Simulation summary

| formula | symmetry | case | theory | result | experimental value |
|---|---|---|---|---|---|
| Cl3F | Cmc21 | at 8 GPa | DFT (LDA) | calculated minimum direct band gap 1.747 eV | - |
| Mg3CdSSeTe2 | Cm | at 4 GPa | HSEsol | calculated minimum direct band gap 2.428 eV | - |
| Mg2STe | R3m | - | evGW0@r²SCAN | calculated minimum direct band gap 3.194 eV | - |
| KF | Fm-3m | -1.6% biaxial strain in the (111) plane | hybrid DFT (HSE06) | calculated minimum direct band gap 8.172 eV; strain energy E_s 1.951 meV/atom; average in-plane stress (tensile positive) -0.888 GPa | unstrained KF (Fm-3m): band gap 10.9 eV |
| Li2PbGeSe4 | I-42m | - | SOGGA11-X | calculated minimum direct band gap 4.054 eV | - |
| zinc-blende CdSe | - | biaxially strained by +2% in the (110) plane, cell otherwise fixed | AM05 | calculated minimum direct band gap 0.506 eV | unstrained CdSe (zincblende, F-43m): band gap 1.67 eV |
| Mg3HgS3Te | R3m | - | hybrid DFT (HSE06) | calculated minimum direct band gap 0.950 eV; hole eff. mass (directional harmonic avg.) 0.291 m_e | - |
| KFeO3 | R3 | - | M05-2X | calculated minimum direct band gap 4.635 eV; maximum local spin moment 3.409 μB | - |
| K2PbO3 | Cmc21 | - | DFT-PBEsol | calculated minimum direct band gap 1.407 eV | - |
| ScSb3Se4Te2 | Pm | - | vdW-DF3-opt1 | calculated minimum direct band gap 0.608 eV | - |
| YSrBaAsO6 | F-43m | - | DFT (LDA) | calculated minimum direct band gap 3.842 eV | - |
| InAlWO6 | P-31c | +3% biaxial strain in the (0001) plane, other dimensions held | SCAN+rVV10 | calculated minimum direct band gap 2.963 eV | - |